Formula, Symmetry, System, Theory, Remark, Result
Ir2Cu5, C2/m, -, PET-OMAD-S (machine-learned potential), without LO-TO splitting, highest zone-center phonon 249 cm⁻¹
cubic TiMn₂Ga, "Fm3̄m, No. 225", (001) plane strained biaxially by +2.4%, DFT (PBEsol), doubtful, magnetic moment 0.7 μB per atom
orthorhombic Ti₄RhCu, "Cmmm, No. 65", -, r2SCAN meta-GGA, without LO-TO splitting, highest zone-center phonon 321 cm⁻¹
orthorhombic Ni₆TaSb, "Cmmm, No. 65", -, PBEsol+SOC, -, calculated band gap 0.0 eV
tetragonal DyCoSi₃, "I4mm, No. 107", -, MACE-MPA-0 (machine-learned potential), -, formation energy -0.7 eV per atom
monoclinic MgPb₅SSe₅, "P2/m, No. 10", -, PET-OMat-S (machine-learned potential), -, volume 28 Å³ per atom
orthorhombic CsIO₃, "Pmn2₁, No. 31", -, GW (G0W0 from r2SCAN), -, onset of strong absorption (10 per μm) 4.974 eV; reflectance at 589 nm 10.45 %; refractive index at 589 nm 1.955; extinction coefficient at 589 nm 0.000; refractive index at 193 nm 2.144; extinction coefficient at 193 nm 0.822
trigonal ordered Mg₀.₁₂₅Zn₀.₈₇₅O, "P3m1, No. 156", (0001) plane strained biaxially by -1.5%, DD-r2SCANH, -, calculated smallest direct gap 3.807 eV